{"formula": "Y2SSe2", "sg": "Immm", "case": "(010) slab, 11.2 Å slab", "xc": "LDA (VWN)", "remark": "doubtful: it includes the strain energy of another functional's geometry", "surface energy σ [J m⁻²]": 0.52}
{"formula": "Sc3TaNb2C6 (scandium tantalum niobium carbide)", "sg": "C2/m", "case": "(010) slab, 9.5 Å slab", "xc": "r2SCAN+SOC", "remark": "doubtful: it includes the strain energy of another functional's geometry", "surface energy σ [J m⁻²]": 3.07}
{"formula": "Ni4ZnAl", "sg": "C2/m", "case": "(100) surface, 3.8 Å film", "xc": "HISS", "remark": "doubtful: it includes the strain energy of another functional's geometry", "surface energy σ [J m⁻²]": 2.11}
{"formula": "MgMnF4 (magnesium manganese fluoride)", "sg": "C2/c", "case": "(010) slab, 10.8 Å slab", "xc": "r2SCAN+rVV10", "surface energy σ [J m⁻²]": 0.59}